DFT results

DFT-r2SCAN gives SrScSn (Pnma) a D(E<sub>F</sub>) with spin-orbit interaction of 0.53 per eV per atom.
DFT-r2SCAN gives Gd<sub>9</sub>Bi<sub>5</sub>O<sub>5</sub> (P4/n) a D(E<sub>F</sub>) with spin-orbit interaction of 0.30 per eV per atom.
DFT-r2SCAN gives Ce3Pt3InSn2 (Amm2) a D(E<sub>F</sub>) with spin-orbit interaction of 0.99 per eV per atom.
DFT-r2SCAN gives Bi<sub>2</sub>CuF<sub>11</sub> (P-1) a D(E<sub>F</sub>) with spin-orbit interaction of 0.14 per eV per atom.
DFT-r2SCAN predicts that CaPdAuGe (P4/nmm) has a D(E<sub>F</sub>) with spin-orbit interaction of 0.46 per eV per atom.
DFT-r2SCAN gives Y<sub>3</sub>IrPt<sub>2</sub>Zn<sub>3</sub> (P-62m) a D(E<sub>F</sub>) with spin-orbit interaction of 0.55 per eV per atom and a spin-orbit-corrected cohesive energy E<sub>coh</sub> of 4.61 eV/atom.
DFT-r2SCAN predicts that TaNbCo (Fmmm) has a D(E<sub>F</sub>) with spin-orbit interaction of 0.81 per eV per atom and a spin-orbit-corrected cohesive energy E<sub>coh</sub> of 6.31 eV/atom.
DFT-r2SCAN predicts that CaPt<sub>5</sub> (P6/mmm) has a D(E<sub>F</sub>) with spin-orbit interaction of 0.49 per eV per atom and a spin-orbit-corrected cohesive energy E<sub>coh</sub> of 5.20 eV/atom.